First-principles data

r²SCAN0 predicts that CuAgCdGeSe₂Te₂ (space group P1) ([010] axis strained uniaxially by +1%) has a calculated E_g of 1.44 eV. GGA-PBEsol predicts that V₅WRu₄ (space group P4/mmm) has a calculated E_g of 0.00 eV. rMS-RPBEl predicts that SrNiH6 (space group R-3m) has a calculated E_g of 2.61 eV. HSE06 hybrid DFT gives Ga5As4Sb (space group R-3m) a calculated E_g of 0.00 eV. GGA-PBEsol gives Zr₄Co₂NiZn (space group R-3m) a calculated E_g of 0.00 eV. DFT-LDA predicts that SrSbAsO₆ (space group P-31c) has a calculated E_g of 3.07 eV. GGA-PBEsol gives Ga₆PAs₅ (space group C2) (ε = +3% along [100], all other strain components zero) a calculated E_g of 0.34 eV. r²SCAN+D3(BJ) predicts that AgAl4 (space group R-3m) has a calculated E_g of 0.00 eV.